crystal  case  method  remark  reaction enthalpy at 298 K [eV]
the reaction MoI4(g) + 12 SiHCl3(g) → MoSi2(s) + 6 SiCl4(g) + 4 SiCl3I(g) + 6 H2(g)  -  ωB97M-V with measured sublimation enthalpies and rev-vdW-DF2's formation energy of the solid  this method missed its lab check  -3.99
reaction Cu(hfac)(vtms)(g) + 1/2 SiH4(g) → Cu(s) + 1/2 SiH3OC(CF3)(CHC(CF3)(O))(g) + 1/2 Hhfac(g) + vtms(g)  Hhfac: hexafluoroacetylacetone (enol), hfac: hexafluoroacetylacetonate, vtms: vinyltrimethylsilane, SiC5H12  ωB97M(2) with measured sublimation enthalpies  the same calculation in ωB97M-V missed its lab check  0.20